At the MACE-MPA-0 (machine-learned potential) level, Ga₇NP₆ (R3m) shows an elastic stiffness constant C44 of 36.37 GPa, a Poisson's ratio (Voigt–Reuss–Hill average) of 0.295, an empirically estimated Vickers hardness of 5.710 GPa, a longitudinal sound speed in the polycrystalline material of 5.583 km s⁻¹, an isotropic aggregate VS of 3.010 km s⁻¹ and a Debye temperature from elastic constants of 371.4 K. At the SevenNet-l3i5 (machine-learned potential) level, TiNi₄S₄ (I4̄2m) shows an elastic stiffness constant C44 of 18.70 GPa, a Poisson's ratio (Voigt–Reuss–Hill average) of 0.389, a longitudinal sound speed in the polycrystalline material of 4.907 km s⁻¹, an isotropic aggregate VS of 2.091 km s⁻¹ and a Debye temperature from elastic constants of 280.9 K. According to Stillinger-Weber (force field), Cd₇HgSe₇Te (P3m1) has an elastic stiffness constant C44 of 25.22 GPa, a Poisson's ratio (Voigt–Reuss–Hill average) of 0.274, a longitudinal sound speed in the polycrystalline material of 3.789 km s⁻¹, an isotropic aggregate VS of 2.114 km s⁻¹ and a Debye temperature from elastic constants of 229.5 K. According to PBEsol, CaIn (Pm3̄m) has an elastic stiffness constant C44 of 39.85 GPa and a Poisson's ratio (Voigt–Reuss–Hill average) of 0.268. At the PET-MAD-S 1.6 (machine-learned potential) level, BAl₂P₂As (P3m1) shows an elastic stiffness constant C44 of 49.87 GPa, a Poisson's ratio (Voigt–Reuss–Hill average) of 0.234, an empirically estimated Vickers hardness of 8.955 GPa, a longitudinal sound speed in the polycrystalline material of 7.496 km s⁻¹, an isotropic aggregate VS of 4.418 km s⁻¹ and a Debye temperature from elastic constants of 552.4 K. At the PBEsol level, La₃Mn₂O₇ (I4/mmm) (remark: doubtful) shows an elastic stiffness constant C44 of 66.60 GPa, a Poisson's ratio (Voigt–Reuss–Hill average) of 0.304, a longitudinal sound speed in the polycrystalline material of 6.082 km s⁻¹, an isotropic aggregate VS of 3.227 km s⁻¹ and a Debye temperature from elastic constants of 465.0 K. At the MACE-MPA-0 (machine-learned potential) level, IrCoZn₂ (P4/mmm) (remark: doubtful: it relaxed to a cell whose proportions differ from the given one's by over 8%) shows an elastic stiffness constant C44 of 108.2 GPa, a Poisson's ratio (Voigt–Reuss–Hill average) of 0.316, a longitudinal sound speed in the polycrystalline material of 4.635 km s⁻¹, an isotropic aggregate VS of 2.402 km s⁻¹ and a Debye temperature from elastic constants of 339.5 K. According to PBEsol, ZnRhTe (F4̄3m) (on the lattice of MnRhTe) has an elastic stiffness constant C44 of 23.27 GPa, a Poisson's ratio (Voigt–Reuss–Hill average) of 0.422, a longitudinal sound speed in the polycrystalline material of 4.264 km s⁻¹, an isotropic aggregate VS of 1.563 km s⁻¹ and a Debye temperature from elastic constants of 199.6 K. According to SevenNet-l3i5 (machine-learned potential), TiCo₄Al₃ (I4/mmm) has an elastic stiffness constant C44 of 91.05 GPa, a Poisson's ratio (Voigt–Reuss–Hill average) of 0.320, a longitudinal sound speed in the polycrystalline material of 6.359 km s⁻¹, an isotropic aggregate VS of 3.274 km s⁻¹ and a Debye temperature from elastic constants of 476.4 K. According to PET-MAD-S 1.6 (machine-learned potential), Nb₂Pb (I4/mmm) has an elastic stiffness constant C44 of 59.52 GPa, a Poisson's ratio (Voigt–Reuss–Hill average) of 0.302, a longitudinal sound speed in the polycrystalline material of 4.375 km s⁻¹, an isotropic aggregate VS of 2.328 km s⁻¹ and a Debye temperature from elastic constants of 285.3 K. According to MACE-MPA-0 (machine-learned potential), LaCuAl4Ge2 (R-3m) has an elastic stiffness constant C44 of 36.19 GPa, a Poisson's ratio (Voigt–Reuss–Hill average) of 0.301, a longitudinal sound speed in the polycrystalline material of 5.246 km s⁻¹, an isotropic aggregate VS of 2.797 km s⁻¹ and a Debye temperature from elastic constants of 341.7 K. According to PET-OMat-S (machine-learned potential), SrPtBr6 (R-3) (on the lattice of SrNiBr6) has an elastic stiffness constant C44 of 10.93 GPa, a Poisson's ratio (Voigt–Reuss–Hill average) of 0.371, a longitudinal sound speed in the polycrystalline material of 2.747 km s⁻¹, an isotropic aggregate VS of 1.243 km s⁻¹ and a Debye temperature from elastic constants of 134.2 K. At the PET-OMAD-S (machine-learned potential) level, VWSi₂C₄ (P3m1) shows an elastic stiffness constant C44 of 44.05 GPa, a Poisson's ratio (Voigt–Reuss–Hill average) of 0.345, a longitudinal sound speed in the polycrystalline material of 7.119 km s⁻¹, an isotropic aggregate VS of 3.466 km s⁻¹ and a Debye temperature from elastic constants of 519.2 K. At the SevenNet-l3i5 (machine-learned potential) level, MnCu14Al (P4/mmm) shows an elastic stiffness constant C44 of 56.23 GPa, a Poisson's ratio (Voigt–Reuss–Hill average) of 0.389, a longitudinal sound speed in the polycrystalline material of 4.881 km s⁻¹, an isotropic aggregate VS of 2.084 km s⁻¹ and a Debye temperature from elastic constants of 304.8 K. According to PET-OMat-S+D3(BJ) (machine-learned potential), Li₆AsBi (P6̄m2) has an elastic stiffness constant C44 of 19.31 GPa, a Poisson's ratio (Voigt–Reuss–Hill average) of 0.159, a longitudinal sound speed in the polycrystalline material of 4.282 km s⁻¹, an isotropic aggregate VS of 2.728 km s⁻¹ and a Debye temperature from elastic constants of 346.4 K. At the r²SCAN level, LiVOsSn (F4̄3m) shows an elastic stiffness constant C44 of 68.83 GPa, a Poisson's ratio (Voigt–Reuss–Hill average) of 0.345, a longitudinal sound speed in the polycrystalline material of 4.947 km s⁻¹, an isotropic aggregate VS of 2.406 km s⁻¹ and a Debye temperature from elastic constants of 327.8 K. At the SevenNet-0 (machine-learned potential) level, Mn₂AlGa (P4/mmm) shows an elastic stiffness constant C44 of 75.50 GPa, a Poisson's ratio (Voigt–Reuss–Hill average) of 0.319, a longitudinal sound speed in the polycrystalline material of 5.072 km s⁻¹, an isotropic aggregate VS of 2.613 km s⁻¹ and a Debye temperature from elastic constants of 368.3 K. According to PET-OMat-S (machine-learned potential), Zr₄CrMn₃ (P4/mmm) has an elastic stiffness constant C44 of 27.43 GPa, a Poisson's ratio (Voigt–Reuss–Hill average) of 0.356, a longitudinal sound speed in the polycrystalline material of 4.888 km s⁻¹, an isotropic aggregate VS of 2.312 km s⁻¹ and a Debye temperature from elastic constants of 303.8 K. According to PET-OMat-S (machine-learned potential), Gd₂S₂Te (P3̄m1) has an elastic stiffness constant C44 of 30.49 GPa, a Poisson's ratio (Voigt–Reuss–Hill average) of 0.331, a longitudinal sound speed in the polycrystalline material of 3.705 km s⁻¹, an isotropic aggregate VS of 1.863 km s⁻¹ and a Debye temperature from elastic constants of 206.1 K. At the MACE-MPA-0+D3(BJ) (machine-learned potential) level, SrIn₂O₄ (I4/mmm) shows an elastic stiffness constant C44 of 28.32 GPa, a Poisson's ratio (Voigt–Reuss–Hill average) of 0.325, a longitudinal sound speed in the polycrystalline material of 5.092 km s⁻¹, an isotropic aggregate VS of 2.592 km s⁻¹ and a Debye temperature from elastic constants of 359.1 K. According to PET-OMAD-S+D3(BJ) (machine-learned potential), RbKTiCl₆ (I4̄) (on the lattice of RbKZrCl6) has an elastic stiffness constant C44 of 8.04 GPa, a Poisson's ratio (Voigt–Reuss–Hill average) of 0.236, a longitudinal sound speed in the polycrystalline material of 2.693 km s⁻¹, an isotropic aggregate VS of 1.584 km s⁻¹ and a Debye temperature from elastic constants of 176.1 K. According to PET-OMat-S (machine-learned potential), TaNbRu4 (P-3m1) has an elastic stiffness constant C44 of 53.31 GPa, a Poisson's ratio (Voigt–Reuss–Hill average) of 0.363, a longitudinal sound speed in the polycrystalline material of 5.474 km s⁻¹, an isotropic aggregate VS of 2.542 km s⁻¹ and a Debye temperature from elastic constants of 341.1 K. At the PET-OMAD-S (machine-learned potential) level, BeHgZn₂Se₄ (R3m) shows an elastic stiffness constant C44 of 18.08 GPa, a Poisson's ratio (Voigt–Reuss–Hill average) of 0.335, a longitudinal sound speed in the polycrystalline material of 3.841 km s⁻¹, an isotropic aggregate VS of 1.912 km s⁻¹ and a Debye temperature from elastic constants of 226.5 K. According to EAM (force field), Ta₈Mo (I4/mmm) has an elastic stiffness constant C44 of 87.31 GPa, a Poisson's ratio (Voigt–Reuss–Hill average) of 0.340, a longitudinal sound speed in the polycrystalline material of 4.263 km s⁻¹, an isotropic aggregate VS of 2.101 km s⁻¹ and a Debye temperature from elastic constants of 269.5 K. At the WC level, Cs₂AgAuTe₂ (P6̄m2) shows an elastic stiffness constant C44 of 13.74 GPa, a Poisson's ratio (Voigt–Reuss–Hill average) of 0.278, a longitudinal sound speed in the polycrystalline material of 2.813 km s⁻¹, an isotropic aggregate VS of 1.560 km s⁻¹ and a Debye temperature from elastic constants of 156.5 K. According to PET-OMat-S (machine-learned potential), Ru2Co5Ni (I4/mmm) has an elastic stiffness constant C44 of 151.8 GPa, a Poisson's ratio (Voigt–Reuss–Hill average) of 0.212, a longitudinal sound speed in the polycrystalline material of 5.372 km s⁻¹, an isotropic aggregate VS of 3.246 km s⁻¹ and a Debye temperature from elastic constants of 471.4 K. At the MACE-MPA-0 (machine-learned potential) level, Cs₂CdGeO₄ (I4̄) shows an elastic stiffness constant C44 of 16.12 GPa, a Poisson's ratio (Voigt–Reuss–Hill average) of 0.353, a longitudinal sound speed in the polycrystalline material of 3.475 km s⁻¹, an isotropic aggregate VS of 1.657 km s⁻¹ and a Debye temperature from elastic constants of 202.5 K. At the LC-ωPBE level, Li₂BaCrO₄ (I4̄2m) (on the lattice of Li2SrCrO4) shows an elastic stiffness constant C44 of 15.32 GPa, a maximum spin magnetic moment on a single atom of 1.597 μB, a Poisson's ratio (Voigt–Reuss–Hill average) of 0.385, a longitudinal sound speed in the polycrystalline material of 6.096 km s⁻¹, an isotropic aggregate VS of 2.637 km s⁻¹ and a Debye temperature from elastic constants of 390.7 K. According to EAM (force field), Mg2PdCu3 (R-3m) has an elastic stiffness constant C44 of 34.94 GPa, a Poisson's ratio (Voigt–Reuss–Hill average) of 0.348, a longitudinal sound speed in the polycrystalline material of 5.019 km s⁻¹, an isotropic aggregate VS of 2.425 km s⁻¹ and a Debye temperature from elastic constants of 324.0 K. At the MACE-MPA-0+D3(BJ) (machine-learned potential) level, LiReO₄ (I4₁cd) shows an elastic stiffness constant C44 of 13.37 GPa, a Poisson's ratio (Voigt–Reuss–Hill average) of 0.382, a longitudinal sound speed in the polycrystalline material of 2.919 km s⁻¹, an isotropic aggregate VS of 1.276 km s⁻¹ and a Debye temperature from elastic constants of 174.1 K. According to PET-MAD-S 1.6 (machine-learned potential), In2SiSTe2 (P3m1) has an elastic stiffness constant C44 of 21.30 GPa, a Poisson's ratio (Voigt–Reuss–Hill average) of 0.230, a longitudinal sound speed in the polycrystalline material of 3.283 km s⁻¹, an isotropic aggregate VS of 1.944 km s⁻¹ and a Debye temperature from elastic constants of 213.9 K. At the PET-OMat-S (machine-learned potential) level, Fe₇Sn (I4/mmm) shows an elastic stiffness constant C44 of 100.2 GPa, a Poisson's ratio (Voigt–Reuss–Hill average) of 0.296, a longitudinal sound speed in the polycrystalline material of 4.943 km s⁻¹, an isotropic aggregate VS of 2.663 km s⁻¹ and a Debye temperature from elastic constants of 379.9 K.